Formula	Space group	System	Functional	Remark	Result
IrMoO5	Amm2	(010) surface, 5.9 Å film	PET-MAD-S 1.6 (machine-learned potential)	-	surface energy per unit area 0.98 J m-2
TlAs	-	(110) film, ca. 9 Å thick, outermost arsenic exchanged for bismuth	DFT (PBE)	-	average nearest-neighbor distance ⟨d$_{NN}$⟩ 2.764 Å; thickness excluding van der Waals radii 8.060 Å; nearest-neighbour distance from a substitution site to the rest of the slab 2.948 Å
W$_{2}$Ni$_{3}$Si Laves phase	-	Nb-on-W substitution (NbW), x_Nb = 25%	LAK	-	density of states N(E) averaged over approximately E$_{F}$ ± 0.4 eV 0.952 states/eV per atom
Ta4VC5	Immm	(010) surface, 6.6 Å film	DFT (PBEsol)	-	average nearest-neighbor distance ⟨d$_{NN}$⟩ 2.120 Å; slab thickness between the outermost nuclei 4.593 Å; separation of the closest pair of atoms 1.968 Å
Si7Ge	R3	-	r2SCAN meta-GGA	-	cell volume per atom 18.6 Å^3/atom
LaFeSi	No. 129	-	DFT (PBEsol)	-	density of states N(E) averaged over approximately E$_{F}$ ± 0.4 eV 0.866 states/eV per atom
CoCu2	-	(001) film, about 11 Å thick, with Ni for the outermost Cu	BLYP	-	electron work function 4.44 eV
ordered Sn$_{0.5}$Si$_{0.5}$O$_{2}$(010) surface	No. 65	slab thickness = 12.9 Å	DFT-LDA	doubtful: it includes the strain energy of another functional's geometry	surface energy per unit area 1.50 J m-2